Simulation summary

mixed-dimer (2×4) reconstruction of otherwise bare InP(001), reaction AsH2C(CH3)3(g) + CH3* → AsHC(CH3)3* + CH4(g) (exchange with a surface group; the molecule's H atom bonds to the surface group's C atom, and the rest of the molecule stays on the surface) at a surface In atom, H on an adjacent P, 2.77 nm² surface cell; transition-state theory on rev-vdW-DF2//r²SCAN+rVV10 (remark: not checked against measurements; a higher saddle may lie on the way; the barrier may be largely the molecule's release from another site); log10 of the rate constant in s⁻¹ from the adsorbed state at 400 °C: 0.5; log10 of the rate constant in s⁻¹ from the adsorbed state at 550 °C: 2.6; log10 of the rate constant in s⁻¹ from the adsorbed state at 700 °C: 4.1
amorphous Al2O3 with an amorphous HfO2 overlayer, model's 2 O atoms bonded to two Hf in the amorphous HfO2 in a stack; PBEsol on HSE06 geometries (remark: atoms' shifts narrowly missed their lab check; one small model of the interface); ⟨ΔEB⟩ of O 1s (initial state, zero at the mean line inside the amorphous HfO2): -0.54 eV; lowest initial-state shift ΔEB of the O 1s level relative to its mean in the interior of the amorphous HfO2: -0.59 eV; upper end of the range of initial-state O 1s binding-energy shifts from the average line inside the a-HfO2: -0.48 eV
F + Sc system (two neutral atoms in free space), lowest unrestricted SCF solution located; scalar-relativistic CCSD(T) (remark: unlike r2SCAN's); number of spin-up minus spin-down electrons with the atoms 0.9 Å apart: 0.00; number of spin-up minus spin-down electrons with the atoms 1 Å apart: 0.00
monoclinic hafnium oxide in P21/c, Ti_i, charge -1, spin 1/2, about C1 symmetry, nucleus: Ti with 6 O at 2.05 to 2.64 Å and 3 Hf at 2.51 to 2.79 Å, part of the defect and with the most spin; r²SCAN on HSE06 geometries (remark: transition-metal guests' couplings missed their lab check; the orbital term is left out, and may be large; in a test radical the isotropic part was over 25% off the all-electron value); dipolar hyperfine constant T for ⁴⁷Ti (A∥ = a_iso + 2T): -9.90 MHz
sinoite (disilicon dinitride oxide), (H_i + H_i) complex, ground-state structure at each charge state q; r2SCAN (remark: not checked against measurements); Ω_rel at q = 0: 6.2 Å^3; rate of change of formation energy with (001) in-plane biaxial tensile strain at charge 0: -94 meV/%; strain derivative of the defect formation energy under uniaxial tension along [100], charge state 0: -14 meV/%
RuCp2 adsorbed on Si(100)-(2×1), with one H on each dimer atom, non-dissociative adsorption, θ = 0.85 nm⁻²; rev-vdW-DF2//r²SCAN+rVV10 (remark: not checked against measurements); energy of adsorption, negative when adsorption is favorable: -0.51 eV
thermal ALD of Ru on Ru(0001) using Ru(acac)3 and Si2H6, doses: 10 Pa for 2 s then 100 Pa for 10 s, with 5 s purges, acac: acetylacetonate; a mean-field microkinetic model on RPBE//rev-vdW-DF2 (worse than guessing on published processes) (remark: this model missed its lab check; the model has no sink for the precursor's carbon, so any that stays limits growth; no growth of Ru, with solid Ru2Si3 favoured; that may be false, as this functional puts deposition too far uphill); net number of Ru atoms deposited per unit area per cycle at 100 °C: 0.00 atoms/nm²; net number of Ru atoms deposited per unit area per cycle at 200 °C: 0.00 atoms/nm²; net number of Ru atoms deposited per unit area per cycle at 300 °C: 0.00 atoms/nm²; net number of Ru atoms deposited per unit area per cycle at 400 °C: 0.00 atoms/nm²
SiO2 in P3121, α-quartz structure, in compression along [10-10], other stresses relaxed; HSE06 on r²SCAN geometries (remark: on a coarse k-mesh that may miss the band edges); bandgap at the r2SCAN peak stress: 7.22 eV
bixbyite indium oxide in Ia-3, Be_In, In site in a shell of 6 O, mean radius 2.19 Å, charge states 0 and -1 with net moments of 1 μB and 0 μB respectively; r2SCAN (remark: the same atoms are lower as another defect); total mass-weighted distortion ΔQ (0/-1): 2.40 amu^½ Å; largest atom displacement on changing charge state, 0/-1: 0.14 Å
the reaction SiF2CH3* → CH3* + SiF2* on Si-terminated tetragonal WSi2(112); harmonic transition-state theory on optB88-vdW//rev-vdW-DF2 (remark: the same calculation in rev-vdW-DF2 missed its lab check on barriers; only an estimate, as no saddle converged); log10(k1/s⁻¹), forward step, T = 200 °C: 1.0; log10(k1/s⁻¹), forward step, T = 300 °C: 2.9; log10(k1/s⁻¹), forward step, T = 400 °C: 4.2; log10 of the reverse reaction rate per site in s⁻¹ at unit coverages and 300 °C: 2.4
gas-phase dissociative electron attachment e⁻ + PCl2(OtBu) → PCl(OtBu) + Cl⁻; ωB97M-V//ωB97X-D3(BJ) (remark: not checked against measurements); 0 K thermochemical threshold energy: -0.06 eV
dissociative electron capture by gaseous GeCl(OH) to give Ge(OH) + Cl⁻; r²SCAN-D4//ωB97X-D3(BJ) (remark: not checked against measurements); 0 K thermochemical threshold energy: 0.76 eV